Calculated properties

niobium telluride Nb5Te4 (No. 87) by DFT (r2SCAN) => cell parameter a 10.37 Å, c lattice constant 3.705 Å, crystallographic density Dx 8.125 g cm⁻³, ⟨dNN⟩ 2.807 Å, minimum first-shell distance around Nb 2.789 Å, longest Nb bond length in the first coordination shell 3.018 Å [expt.: a = 10.231, c = 3.719 Å (Ti5Te4 type)]